DFT results

LaIr2Ga2 (I4/mmm); r2SCAN+SOC; density of states within about 0.4 eV of the Fermi level: 0.442 states/eV per atom